## L12 Fe3Ga (space group Pm-3m)
r2SCAN+SOC results
mean density of states in a window of roughly ±0.2 eV centred on E_F: 0.401 states/eV per atom
maximum local spin moment: 2.552 μB
maximum absolute local orbital moment: 0.048 μB
lab value: Fe3Ga (Fm-3m): ordered moment 2.18 μB (for Fe, 298 K, site D)

## Mo2ReSSe5 (space group Cm), -0.8% biaxial strain in the (001) plane
r2SCAN+rVV10 results
mean density of states in a window of roughly ±0.2 eV centred on E_F: 0.467 states/eV per atom
E_strained − E_unstrained: 1.331 meV atom⁻¹
average in-plane stress (tensile positive): -1.269 GPa

## RuIrAu2 intermetallic (space group I-4m2)
DFT (PBEsol) results
mean density of states in a window of roughly ±0.2 eV centred on E_F: 1.224 states/eV per atom
⟨v_F⟩: 2.690 10⁵ m/s
Hill shear modulus: 74.63 GPa
Hill-averaged Young's modulus: 204.4 GPa
single-crystal elastic constant C11: 328.8 GPa
single-crystal elastic constant C12: 233.4 GPa

## Y2Mn2CSi2 (space group C2/m), at 1.5 GPa
PBEsol+SOC results
mean density of states in a window of roughly ±0.2 eV centred on E_F: 0.608 states/eV per atom
maximum local spin moment: 1.021 μB
maximum absolute local orbital moment: 0.014 μB

## tantalum niobium ruthenium nitride TaNb2RuN4 (space group Pmm2)
r2SCAN meta-GGA results
mean density of states in a window of roughly ±0.2 eV centred on E_F: 0.284 states/eV per atom

## TaReS3Te (space group P3m1)
rVV10 results
mean density of states in a window of roughly ±0.2 eV centred on E_F: 0.789 states/eV per atom
Hill shear modulus: 26.48 GPa
Hill-averaged Young's modulus: 68.00 GPa
single-crystal elastic constant C11: 132.8 GPa
single-crystal elastic constant C12: 34.26 GPa
single-crystal elastic constant C13: 23.41 GPa

## Co2Sn3 intermetallic (space group P-3m1)
HSE06 hybrid DFT results
mean density of states in a window of roughly ±0.2 eV centred on E_F: 0.297 states/eV per atom
Hill shear modulus: 26.42 GPa
Hill-averaged Young's modulus: 74.06 GPa
single-crystal elastic constant C11: 144.7 GPa
single-crystal elastic constant C12: 107.4 GPa
single-crystal elastic constant C13: 106.4 GPa

## TiGa2Al3 intermetallic (space group P-4m2)
TM results
mean density of states in a window of roughly ±0.2 eV centred on E_F: 0.395 states/eV per atom